{"compound": "monoclinic AgInGeTe₂S₂", "space_group": "C2", "method": "PBEsol", "longitudinal sound velocity vl (polycrystalline) [km/s]": 3.063, "transverse sound velocity vt of the polycrystalline aggregate [km/s]": 1.672, "Debye temperature derived from elastic moduli [K]": 182.9}
{"compound": "orthorhombic MnBi₂", "space_group": "Pnnm", "method": "PBEsol", "remark": "not the ground state", "longitudinal sound velocity vl (polycrystalline) [km/s]": 2.584, "transverse sound velocity vt of the polycrystalline aggregate [km/s]": 1.587, "Debye temperature derived from elastic moduli [K]": 178.8}
{"compound": "orthorhombic RuRh₃Au₄", "space_group": "C222", "method": "PBEsol", "longitudinal sound velocity vl (polycrystalline) [km/s]": 4.425, "transverse sound velocity vt of the polycrystalline aggregate [km/s]": 2.011, "Debye temperature derived from elastic moduli [K]": 272.7}
{"compound": "monoclinic ordered ZnSiPSb₀.₅As₀.₅", "space_group": "C2", "method": "LDA", "longitudinal sound velocity vl (polycrystalline) [km/s]": 5.707, "transverse sound velocity vt of the polycrystalline aggregate [km/s]": 3.284, "Debye temperature derived from elastic moduli [K]": 395.1}